compound & space group & method & remark & mixing energy relative to LuVO4 and LuBiO4 in the I41/a structure [meV/atom] \\
\hline
Lu2VBiO8 & I-4, No. 82 & BLYP+U & doubtful: it includes the strain energy of another functional's geometry & 22.54 \\